Calculated properties

When Cd2B2O5 (P-1) is calculated with HSE06 hybrid DFT, the net magnetic moment μ is 0.0 μB per atom.
We ran r2SCAN+rVV10 on AlNi2Mn2 (I4/mmm) and found that its net magnetic moment μ is 0.0 μB per atom.
When NaHSe (P21/m) is calculated with r2SCAN meta-GGA, the net magnetic moment μ is 0.0 μB per atom.
When SnP2S6 (R3) is calculated with rev-vdW-DF2, the net magnetic moment μ is 0.0 μB per atom.